Calculated properties

We ran MACE-MPA-0 (machine-learned potential) on Cu2NiSn (Pm) (uniaxial [100] strain of +1%) and found that its elastic strain energy is 0.471 meV/atom and its uniaxial stress (+ tensile, − compressive) is 1.080 GPa.
When CaCu2O2 (I41/amd) (+2% biaxial strain in the (001) plane, other dimensions held) is calculated with DFT (PBE), the elastic strain energy is 2.427 meV/atom.
We ran MACE-MPA-0 (machine-learned potential) on DyPtBi (F-43m) (+3.6% biaxial strain in the (001) plane, other dimensions held) and found that its elastic strain energy is 38.81 meV/atom and its average in-plane stress (tensile positive) is 6.088 GPa.
When Fe3PtPdNi (Amm2) (uniaxial [100] strain of +1.6%) is calculated with SevenNet-0 (machine-learned potential), the elastic strain energy is 1.468 meV/atom and the uniaxial stress (+ tensile, − compressive) is 2.174 GPa.
We ran PET-MAD-S 1.6 (machine-learned potential) on SiGe (P2/c) (+4.5% biaxial strain parallel to (001), zero out-of-plane strain) and found that its elastic strain energy is 38.01 meV/atom and its average in-plane stress (tensile positive) is 7.172 GPa.
When Cd6S5Se (Cm) (+2% biaxial strain in the (001) plane) is calculated with Stillinger-Weber (force field), the elastic strain energy is 7.412 meV/atom and the average in-plane stress (tensile positive) is 2.311 GPa.
When LiAg7O4 (C2/m) (+3% biaxial strain parallel to (100), zero out-of-plane strain) is calculated with SevenNet-l3i5+D3(BJ) (machine-learned potential) (remark: doubtful: it relaxed to a cell whose proportions differ from the given one's by over 8%), the elastic strain energy is 14.42 meV/atom and the average in-plane stress (tensile positive) is 4.225 GPa.
We ran MACE-MPA-0+D3(BJ) (machine-learned potential) on 2H-tungsten diselenide (P6_3/mmc) (+3% biaxial strain parallel to (0001), zero out-of-plane strain) and found that its elastic strain energy is 24.23 meV/atom and its average in-plane stress (tensile positive) is 5.939 GPa.